We ran HSE06 ΔSCF on r2SCAN+rVV10 geometries on a surface Ti atom (bonded to 4 O, and to 2 F of the adsorbate; 1.2 Å below the adsorbate-free surface's top heavy atom; Ti-O 1.78 to 2.08 Å, Ti-adsorbate F 1.98 to 2.06 Å) beside reacted MoF6 (split into F4MoO (with O from the slab, on O and Ti) and 2 × F (on Ti)) on bare r-TiO2(110) (rutile phase) (at a coverage of 0.87/nm²) (remark: its lab check passed, but had no case like this; its calibration, in a metal, may not carry over; other products may be lower; less sure for a transition metal in a compound) and found that its Ti 2p3/2 core ionization energy (relative to the vacuum level of the surface with no adsorbate, calibrated using one experimental peak) is 464.03 eV.